crystal  case  method  remark  energy relative to AbC AcA stacking [meV per unit cell]
an antiparallel bilayer of H-WTe2 on HfS2 in AbC CbC stacking  sites lettered from the bottom, anions in capitals, strained to a common lattice  HSE06-D3(BJ) on r²SCAN+rVV10 geometries  not checked against measurements; rough, as the gap is nearly or fully closed; sensitive to the layer spacing, which this method didn't relax  140.13